First-principles data

When the band of the antisymmetric deformation of CH3 bonded to Si (6 modes per cell) at the reacting site before the step O-SiMe3* + Sn(NMe2)4 → O-Sn(NMe2)3* + SiMe3(NMe2) (earlier: SiMe3(NMe2) binds at O-H and loses NMe2 as HNMe2) on α-cristobalite SiO2(101) with 4.9 single silanols per nm² (1.6 nm² cell) is calculated with rev-vdW-DF2 (remark: such values missed their lab check in r2SCAN+rVV10), the intensity-weighted ⟨ν̃_harm⟩ is 1414 cm⁻¹.
We ran rev-vdW-DF2 on the band of the bend of NH bonded to two Si (the 3rd highest in wavenumber of 4 such; one mode per cell) at the reacting site after the step N-H* + SiCl4 → N-SiCl3* + HCl on β-Si3N4(0001) surface terminated with 6.0 NH2 and 6.0 NH per nm² (supercell cross-section 1.5 nm²) (remark: such values missed their lab check in r2SCAN+rVV10; the product may have lower forms) and found that its harmonic frequency is 1150 cm⁻¹.